Compound	Case	Theory	Result
CH2CCH adsorbate on Ru(10-11)	-	rev-vdW-DF2	adsorbate net charge from Bader charge analysis -0.66 e; adsorption-induced work function change at a coverage of one adsorbate per 0.93 nm² -0.45 eV; upper end of the adsorbate's harmonic vibrational spectrum 3002 1/cm
W(NtBu)2(NMe2)2 adsorbed on Mo(110), with half a layer of O in threefold hollows (2×1)	coverage 0.55 per nm², intact	r²SCAN+rVV10	Q_Bader(adsorbate), net 0.27 e; adsorption-induced work function change -1.13 eV